With rigid-ion Morse (force field), we obtain for BaSrZr2O6 (space group Imm2) a lowest q = 0 optical phonon frequency ν_opt (minus sign if imaginary) of 14.17 1/cm.